First-principles data

| Formula | Symmetry | System | Method | Remark | Isotropic ¹⁷O HFCC [MHz] | A_dip(¹⁷O) (A∥ = A_iso + 2A_dip) [MHz] |
|---|---|---|---|---|---|---|
| hafnia | Pca2_1 | titanium incorporated on the hafnium sublattice, charge +2, spin 1, about C1 symmetry, nucleus: O with 3 Hf at 2.02 to 2.22 Å, 2.66 Å from the atom with the most spin | r2SCAN on HSE06 geometries | a lower, rearranged state exists; the electron may be partly the host's own; in a test radical the isotropic part was over 25% off the all-electron value | -6.67 | -6.02 |